DFT results

| crystal | system | functional | remark | reactive adsorption energy relative to the gas-phase molecule (negative = exothermic) [eV] |
|---|---|---|---|---|
| Si₂H₆ adsorbed on fluorinated rutile TiO₂(110) with 5.2 terminal and 5.2 bridging F per nm² | coverage 0.87 per nm², reacted: split into SiH2F2 (with F2 from the surface, unbound) and SiH4 (unbound), 1 Si-H and 1 Si-Si bonds opened and 1 Si-H bond formed | rev-vdW-DF2//r²SCAN+rVV10 | not checked against measurements; electrons probably enter the slab's conduction band, so it's sensitive to the cell and method; depends on the slab's thickness; the surface is metastable, as it has a lower form; other products may be lower | -2.58 |
| RuO₄/Si(111):Cl, with each top-layer Si bonded to a single Cl | coverage 0.87 per nm², reacted: split into RuO2Cl (with Cl from the surface, on Si) and 2 × O (on Si), 2 Ru-O bonds opened | ωB97M-V//r²SCAN+rVV10 | not checked against measurements; other products may be lower | -7.74 |
| W(CO)6 adsorbed on bare Cu(100) | coverage 0.99 per nm², reacted: split into WC5O5 (on Cu) and CO (on Cu), 1 W-C bond opened | vdW-DF2 | the same calculation in r2SCAN+rVV10 missed its lab check; other products may be lower | -0.58 |
| O2 adsorbed on α-cristobalite SiO2(101) with 4.9 OCH3 per nm² | coverage 0.61 per nm², reacted: O2H (with H from the surface, on C) | rev-vdW-DF2//r²SCAN+rVV10 | not checked against measurements; other products may be lower | -1.31 |
| Ti(NMe2)4 adsorbed on bare β-Si3N4(0001) | coverage 0.67 per nm², reacted: split into TiC6H18N3 (on N and Si) and C2H6N (on Si), 1 Ti-N bond opened | rev-vdW-DF2//r²SCAN+rVV10 | not checked against measurements; the surface is metastable, as it has a lower form; other products may be lower | -6.36 |
| acetic acid adsorbed on bare tetragonal W2N(001), of the β-Mo2N type | coverage 0.68 per nm², reacted: split into C2H3O (on W) and OH (on W), 1 C-O bond opened | vdW-DF2 | the same calculation in r2SCAN+rVV10 missed its lab check; the surface is metastable, as it has a lower form; other products may be lower | -3.02 |
| HBr adsorption on GaN(10-10) bearing Ga–OH and N–H terminations, one per top atom | coverage 1.01 per nm², reacted: split into Br (unbound) and H (on O), 1 Br-H bond opened | ωB97M-V//r²SCAN+rVV10 | not checked against measurements; other products may be lower | -0.98 |
| SiH2Cl2 adsorbed on AlN(10-10), with one F on each top Al and one H on each top N | coverage 1.08 per nm², reacted: split into SiH2FCl (with F from the surface, unbound) and Cl (on Al), 1 Si-Cl bond opened | HSE06-D3//r²SCAN+rVV10 | not checked against measurements; other products may be lower | -0.80 |
| H₂Se adsorbate on a bare m-ZrO₂(-111) slab | coverage 0.75 per nm², reacted: split into SeH (on Zr) and H (on O), 1 Se-H bond opened | r²SCAN+rVV10 | not checked against measurements; other products may be lower | -1.66 |
| CF₂ on the clean SrO-terminated tetragonal SrTiO₃(001) surface | coverage 0.83 per nm², reacted: split into CO (with O from the surface, on Sr), F (on Sr and Ti) and F (on Sr), 2 C-F bonds opened | ωB97M-V//r²SCAN+rVV10 | not checked against measurements; the real surface's reconstruction is left out; other products may be lower | -5.00 |
| TaCl5 adsorbed on bare bixbyite In2O3(111) | coverage 0.56 per nm², reacted: split into TaCl4 (on In and O) and Cl (on In), 1 Ta-Cl bond opened | r²SCAN+rVV10 | not checked against measurements; other products may be lower | -3.84 |
| O₃ on the InP(100) 2×2 reconstruction, P-dimer terminated, one H per dimer | coverage 0.72 per nm², reacted: split into O (on In and P) and 2 × O (on P), 2 O-O bonds opened | RPBE-D3//r²SCAN+rVV10 | not checked against measurements; other products may be lower | -8.58 |